Computed values

[r2SCAN+rVV10] PtZr6Cl15 in Im-3m, no. 229: volume = 25.0 A^3/atom
[DFT-r2SCAN] La2Pt4In3 in Cmce, no. 64: interband ε2 at 3 eV = 13, interband ε2 at 5 eV = 8.4